Task: estimate the DFT (r2SCAN) result for Fe on Ga's site next to interstitial H in wurtzite GaN [P63mc] (charge 0, Cs symmetry, local vibrational mode: the 3rd highest of 4, a bend or wag of H across its bond to N).
Answer: KE(defect H)/KE(mode) 0.84, normalized kinetic energy distribution (KED) weight in the mode for a neighboring N atom 1.03 Å away from the defect's H 0.13 and angle between the c axis and the displacement of the defect H atom 88 deg

Task: estimate the DFT (r2SCAN) result for the S–O complex (S_Si–O_i) in diamond cubic Si (charge +1, C1 symmetry, local vibrational mode: the 2nd highest of 2, mainly a stretch of Si-O).
Answer: mode KE fraction on one Si (1.64 Å from defect O) 0.44, mode KE fraction on one Si (1.60 Å from defect O) 0.42 and KE(defect O)/KE(mode) 0.11

Task: estimate the DFT (r2SCAN) result for the N interstitial (N_i) in 4H-SiC [P6_3mc] (4H polytype, charge -1, C1 symmetry, local vibrational mode: the highest of 2, an asymmetric C-N-Si stretch).
Answer: KE(defect N)/KE(mode) 0.65, mode KE fraction on one C (1.44 Å from defect N) 0.27, mode KE fraction on one Si (1.64 Å from defect N) 0.06 and angle between the c axis and the displacement of the defect N atom 69 deg

Q: What does DFT (r2SCAN) give for P on Si's site next to interstitial H in β-Si3N4 [P63/m] (charge 0, Cs symmetry, local vibrational mode: the 3rd highest of 3, mostly of atoms other than the defect's H, in a phonon gap)?
A: The normalized kinetic energy distribution (KED) weight in the mode for a neighboring N atom 1.00 Å away from the defect's H is 0.37, the mode kinetic energy fraction on the larger contributor of 2 nearby Si atoms is 0.21, the fraction of the mode's kinetic energy on a nearby Si atom (smaller contribution of 2 such atoms) is 0.15 and the KE(defect H)/KE(mode) is 0.03.

Task: estimate the DFT (r2SCAN) result for the Si–Si complex (Si_Hf–Si_Hf) in HfO2 [Pca2_1] (charge 0, C1 symmetry, local vibrational mode: the highest of 2 found about its light atoms, mostly of atoms other than the defect's Si and Si).
Answer: normalized kinetic energy distribution (KED) weight in the mode for a neighboring O atom 1.72 Å away from the defect's Si 0.53, normalized kinetic energy distribution (KED) weight in the mode for a neighboring O atom 1.86 Å away from the defect's Si 0.19, fraction of the mode's kinetic energy on a nearby O atom 0.07, fractional contribution to the mode's kinetic energy from the defect silicon atom whose nearest oxygen neighbour is closer 0.05 and normalized kinetic energy distribution (KED) weight in the mode for a neighboring O atom 1.71 Å away from the defect's Si 0.02

Task: estimate the DFT (r2SCAN) result for the F interstitial (F_i) in zinc-blende Si0.5Ge0.5 (an ordered alloy, charge -1, C3v symmetry, local vibrational mode: the 3rd highest of 3, 2-fold degenerate, in a phonon gap) (remark: the cell may be too small; may depend on the cell's size and k-points).
Answer: KE(defect F)/KE(mode) 0.67, mode kinetic energy fraction on the larger contributor of 2 nearby Ge atoms 0.05 and fraction of the mode's kinetic energy on a nearby Ge atom (smaller contribution of 2 such atoms) 0.05

Task: estimate the DFT (r2SCAN) result for interstitial H in 2H-MoS2 [P63/mmc] (2H polytype, at the measured lattice, charge -1, Cs symmetry, local vibrational mode: the 3rd highest of 3, a bend or wag of H across its bond to S).
Answer: KE(defect H)/KE(mode) 0.97, normalized kinetic energy distribution (KED) weight in the mode for a neighboring S atom 1.43 Å away from the defect's H 0.02 and angle between the c axis and the displacement of the defect H atom 87 deg

Task: estimate the DFT (r2SCAN) result for the Si–vacancy complex (Si_In–V_In) in zinc-blende InP (charge -2, Cs symmetry, local vibrational mode: the 2nd highest of 6 found about its light atoms) (remark: further local modes may be missing).
Answer: KE(defect Si)/KE(mode) 0.57, mode KE fraction on one P (2.33 Å from defect Si) 0.20, squared amplitude of the normalised mass-weighted eigenvector on a P atom 2.34 Å from the defect Si, larger of 2 such values 0.10, squared amplitude of the normalised mass-weighted eigenvector on a P atom 2.34 Å from the defect Si, smaller of 2 such values 0.08 and tilt of the defect Si atom's oscillation direction away from ⟨100⟩ 21 deg

Task: estimate the DFT (r2SCAN) result for the vacancy–H complex (V_O–H_i) in rhombohedral perovskite LaAlO3 (charge +1, C2 symmetry, local vibrational mode: the highest of 3) (remark: the H fills the vacancy).
Answer: KE(defect H)/KE(mode) 0.94 and angle between the c axis and the displacement of the defect H atom 52 deg

Task: estimate the DFT (r2SCAN) result for the O–O complex (O_i–O_i) in monoclinic Ga2O3 (charge -2, Ci symmetry, local vibrational mode: the only one, mainly a stretch of O-O).
Answer: fraction of the mode's kinetic energy on one of the two O atoms of the defect 0.49 and fractional contribution to the mode's kinetic energy from the defect's other oxygen atom 0.49

Q: What does DFT (r2SCAN) give for an O interstitial (O_i) in wurtzite ZnO [P6_3mc] (charge 0, C1 but nearly Cs symmetry, local vibrational mode: the 3rd highest of 4, an asymmetric Zn-O-Zn stretch) (remark: may lie within the host's longitudinal optical band)?
A: The KE(defect O)/KE(mode) is 0.70, the squared amplitude of the normalised mass-weighted eigenvector on a Zn atom 1.94 Å from the defect O, larger of 2 such values is 0.03, the squared amplitude of the normalised mass-weighted eigenvector on a Zn atom 1.94 Å from the defect O, smaller of 2 such values is 0.03 and the angle between the c axis and the displacement of the defect O atom is 89 deg.

Q: What does DFT (r2SCAN) give for C on O's site next to interstitial H in α-quartz SiO2 [P3221] (charge -1, C1 symmetry, local vibrational mode: the 2nd highest of 2, a bend or wag of H across its bond to C, in a phonon gap)?
A: The KE(defect H)/KE(mode) is 0.79, the squared amplitude of the normalised mass-weighted eigenvector on a Si atom 1.73 Å from the defect C, larger of 2 such values is 0.07, the squared amplitude of the normalised mass-weighted eigenvector on a Si atom 1.73 Å from the defect C, smaller of 2 such values is 0.07, the KE(defect C)/KE(mode) is 0.03 and the angle between the c axis and the displacement of the defect H atom is 56 deg.

Task: estimate the DFT (r2SCAN) result for the Ga–O complex (Ga_In–O_i) in bixbyite In2O3 [Ia-3] (charge +2, C1 symmetry, local vibrational mode: the 2nd highest of 2, an asymmetric O-O-O stretch).
Answer: KE(defect O)/KE(mode) 0.42, mode KE fraction on an O neighbour at 1.45 Å from the defect O (higher value of 2 such neighbours) 0.19, mode KE fraction on an O neighbour at 1.45 Å from the defect O (lower value of 2 such neighbours) 0.19 and tilt of the defect O atom's oscillation direction away from ⟨110⟩ 4 deg

Q: What does DFT (r2SCAN) give for the Na–H complex (Na_Zn–H_i) in zinc-blende ZnS [F-43m] (charge 0, C3v symmetry, local vibrational mode: the 7th highest of 8, mostly of atoms other than the defect's H and Na, in a phonon gap)?
A: The mode KE fraction on one Zn at 2.81 Å from defect Na (3rd highest of 3 values) is 0.07.

Q: What does DFT (r2SCAN) give for the Ga–P complex (Ga_Ge–P_Ge) in diamond-cubic Ge [Fd-3m] (at the measured lattice, charge 0, C3v symmetry, local vibrational mode: the 2nd highest of 2)?
A: The KE(defect P)/KE(mode) is 0.77, the mode KE fraction on one Ga (2.42 Å from defect P) is 0.09, the fraction of the mode's kinetic energy on a Ge atom 2.41 Å from the defect's P atom (largest fraction among 3 such atoms) is 0.04, the fraction of the mode's kinetic energy on a Ge atom 2.41 Å from the defect's P atom (2nd largest fraction among 3 such atoms) is 0.03, the mode KE fraction on one Ge at 2.41 Å from defect P (3rd highest of 3 values) is 0.03 and the tilt of the defect P atom's oscillation direction away from ⟨111⟩ is 2 deg.

Q: What does DFT (r2SCAN) give for the vacancy–H complex (V_Al–H_i) in w-AlN (charge 0, Cs symmetry, local vibrational mode: the highest of 3, mainly a stretch of N-H) (remark: the ground state's spin is unsure)?
A: The KE(defect H)/KE(mode) is 0.94, the normalized kinetic energy distribution (KED) weight in the mode for a neighboring N atom 1.03 Å away from the defect's H is 0.06 and the angle between the c axis and the displacement of the defect H atom is 71 deg.

Q: What does DFT (r2SCAN) give for the vacancy–H complex (V_O–H_i) in MgO [Fm-3m] (charge +1, Oh symmetry, local vibrational mode: the only one, 3-fold degenerate) (remark: the H fills the vacancy)?
A: The KE(defect H)/KE(mode) is 0.95.

Q: What does DFT (r2SCAN) give for the C–Y complex (C_Al–Y_Al) in α-Al2O3 (charge +1, C1 symmetry, local vibrational mode: the 3rd highest of 3, mostly of atoms other than the defect's C)?
A: The KE(O)/KE(mode) for O at 1.29 Å from defect C (higher ratio of 2 such atoms) is 0.34, the kinetic energy distribution (KED) fraction for the more weakly contributing of 2 O atoms located 1.29 Å from the defect C is 0.33 and the normalized kinetic energy distribution (KED) weight in the mode for a neighboring O atom 1.30 Å away from the defect's C is 0.33.

Q: What does DFT (r2SCAN) give for the N interstitial (N_i) in InGaZnO4 [P2/m] (Ga and Zn ordered in rows, charge 0, C1 but nearly Cs symmetry, local vibrational mode: the highest of 2, mainly a stretch of O-N)?
A: The KE(defect N)/KE(mode) is 0.52 and the normalized kinetic energy distribution (KED) weight in the mode for a neighboring O atom 1.35 Å away from the defect's N is 0.48.

Q: What does DFT (r2SCAN) give for interstitial H in CuAu-I ordered InGaAs2 [P-4m2] (In and Ga in alternate (001) planes (the real alloy is mostly random), charge +1, Cs symmetry, local vibrational mode: the 2nd highest of 3, a bend or wag of H across its bond to As) (remark: less sure, as it changed much in a smaller cell)?
A: The KE(defect H)/KE(mode) is 0.95, the normalized kinetic energy distribution (KED) weight in the mode for a neighboring As atom 1.54 Å away from the defect's H is 0.02 and the angle between the c axis and the displacement of the defect H atom is 39 deg.

Q: What does DFT (r2SCAN) give for the Cd–H complex (Cd_Ga–H_i) in zinc-blende GaP [F-43m] (charge 0, C3v symmetry, local vibrational mode: the 2nd highest of 4, a bend or wag of H across its bond to P, 2-fold degenerate)?
A: The KE(defect H)/KE(mode) is 0.47, the mode KE fraction on one P (1.40 Å from defect H) is 0.30, the mode kinetic energy fraction on the top contributor of 3 nearby Ga atoms is 0.03, the mode kinetic energy fraction on the 2nd-largest contributor of 3 nearby Ga atoms is 0.02 and the fraction of the mode's kinetic energy on a nearby Ga atom (3rd largest contribution among 3 such atoms) is 0.02.